Computed values

| Compound | Symmetry | Case | Theory | Result |
|---|---|---|---|---|
| Zr2GeSiS2 | P-4m2 | - | GGA-PBEsol | lowest optical phonon frequency at Γ (imaginary shown as negative) 129.6 cm^-1 |
| cubic platinum dioxide | Fm-3m | - | r²SCAN | average band velocity magnitude at EF 5.040 10⁵ m/s; energy relative to the rutile phase 479.6 meV/atom |
| tetragonal ordered Ba0.5Sr0.5HfO3 | P4/mmm | +2% biaxial strain in the (100) plane | PET-OMat-S (machine-learned potential) | V/N 14.9 Å³ per atom |
| cubic ordered Cd0.75Hg0.25S | P-43m | - | GGA-PBEsol | computed Eg 0.60 eV |